Computed values

C11b MoGe2 by DFT-r2SCAN → shear modulus 152 GPa, elastic modulus (E) 354 GPa, lateral contraction ratio ν 0.17, density 8.88 g/cm³, B 177 GPa, universal elastic anisotropy index 0.08 [experiment: density 8.91 g/cm³ (β, MoSi2 type, calculated from X-ray cell)]
monoclinic C8H12N2O4S2Zn in P2_1 by r2SCAN+rVV10 → shear modulus 9.1 GPa, elastic modulus (E) 23.5 GPa, lateral contraction ratio ν 0.30, density 2.00 g/cm³, B 18.4 GPa, universal elastic anisotropy index 1.1
trigonal CaMgRh2Ge2 in P-3m1 by DFT-r2SCAN → shear modulus 45.7 GPa, elastic modulus (E) 116 GPa, lateral contraction ratio ν 0.27, density 6.31 g/cm³, B 80.2 GPa, universal elastic anisotropy index 1.4
CaLaMnNbO6 in Pc by r2SCAN+U → shear modulus 65.4 GPa, elastic modulus (E) 171 GPa, lateral contraction ratio ν 0.31, density 5.48 g/cm³, B 150 GPa, universal elastic anisotropy index 0.13
hexagonal Y3Ni2In4 in P-6 by DFT-r2SCAN → shear modulus 45.2 GPa, elastic modulus (E) 115 GPa, lateral contraction ratio ν 0.27, density 7.20 g/cm³, B 82.1 GPa, universal elastic anisotropy index 1.3
cubic SrCoZn3 in Pm-3m by DFT-r2SCAN → shear modulus 28.5 GPa, elastic modulus (E) 74.5 GPa, lateral contraction ratio ν 0.31, density 5.72 g/cm³, B 64.8 GPa, universal elastic anisotropy index 4.7
orthorhombic LaMg2NbN4 in Pmn2_1 by DFT-r2SCAN → shear modulus 42.6 GPa, elastic modulus (E) 114 GPa, lateral contraction ratio ν 0.33, density 4.65 g/cm³, B 109 GPa, universal elastic anisotropy index 0.66
V2Mn3Al in Cmmm by DFT-r2SCAN → shear modulus 85.0 GPa, elastic modulus (E) 200 GPa, lateral contraction ratio ν 0.17, density 5.94 g/cm³, B 102 GPa, universal elastic anisotropy index 0.53
monoclinic La4FeOS6 in Cm by DFT-r2SCAN → shear modulus 23.5 GPa, elastic modulus (E) 63.5 GPa, lateral contraction ratio ν 0.35, density 4.98 g/cm³, B 69.3 GPa, universal elastic anisotropy index 0.50
La3Zn2 in I4/mmm by DFT-r2SCAN → shear modulus 23.8 GPa, elastic modulus (E) 59.3 GPa, lateral contraction ratio ν 0.24, density 6.34 g/cm³, B 38.0 GPa, universal elastic anisotropy index 0.63
La2MgZn6 in P-3m1 by DFT-r2SCAN → shear modulus 12.7 GPa, elastic modulus (E) 35.6 GPa, lateral contraction ratio ν 0.40, density 6.23 g/cm³, B 59.1 GPa, universal elastic anisotropy index 16
rhombohedral Ti3VTe6 in R-3 by r2SCAN+rVV10 → shear modulus 36.6 GPa, elastic modulus (E) 86.8 GPa, lateral contraction ratio ν 0.19, density 6.28 g/cm³, B 46.2 GPa, universal elastic anisotropy index 0.20